Simulation summary

RPBE predicts that Ir Σ5 (001) twist GB (fcc) with Ru (one segregated atom for every 0.74 nm² of boundary) (remark: the same calculation in r2SCAN missed its lab check) has an impurity segregation energy from substitutional solution in bulk iridium, energetically most favourable site (negative if bound) of -0.04 eV.